Simulation summary

PdAl (No. 198), exactly stoichiometric / r2SCAN + transition-state theory with r2SCAN vibrations (remark: this method missed its lab check on diffusion in compounds) / local Arrhenius slope at 300 °C, as an activation energy, of the net-transport (not tracer) diffusivity of Pd: 3.64 eV / base-10 logarithm of the net-transport diffusion coefficient of palladium, as distinct from its tracer value, in cm²/s at 100 °C: -49.2 / base-10 logarithm of the net-transport diffusion coefficient of palladium, as distinct from its tracer value, in cm²/s at 300 °C: -32.1 / base-10 logarithm of the net-transport diffusion coefficient of palladium, as distinct from its tracer value, in cm²/s at 400 °C: -27.3 / frequency factor D<sub>0</sub> for net Pd transport (not the tracer value): 0.8 cm²/s / ΔV* for Pd diffusion (net transport, not tracer): 1.12 atomic volumes